Calculated properties

Crystal & Symmetry & Theory & Average volume per atom [Å³ per atom] \\
\hline
orthorhombic C₂Mg₂Sc₃Sn₂Ti & Fmmm & DFT-PBEsol & 17 \\